Computed values

Ga2Sr3As4 (C2/c) by r²SCAN+rVV10 => average frequency weighted by the Sr partial VDOS 107 cm^-1, average frequency weighted by the Ga partial VDOS 159 cm^-1, average frequency weighted by the As partial VDOS 149 cm^-1